Computed values

| Compound | Space group | System | Theory | Surface energy σ [J m⁻²] |
|---|---|---|---|---|
| Hf4InC2As | P-6m2 | (11-20) surface, 6.7 Å film | PET-MAD-S 1.6 (machine-learned potential) | 2.3 |
| SrCu2Sn (11-20) | P63/mmc, #194 | 8.8 Å film | rev-vdW-DF2 | 0.9 |
| V2Ni3 (001) | Cmcm, #63 | 8.2 Å film | PET-OMat-S (machine-learned potential) | 2.4 |
| Nb4B2SnGe (11-20) | P-6m2, #187 | 6.5 Å film | PET-OMat-S (machine-learned potential) | 2.3 |
| NbNiB2 (001) | Pnma, #62 | 12.2 Å film | r²SCAN+rVV10 | 3.4 |
| GaAl3P3As | P3m1 | (11-20) surface, 9.7 Å film | PBEsol | 0.8 |
| GdZnPO (11-20) | R-3m, #166 | 5.8 Å film | MACE-MPA-0 (machine-learned potential) | 1.1 |
| BaCeN2 (11-20) | P63/mmc, #194 | 3.6 Å film | HSE06 | 0.5 |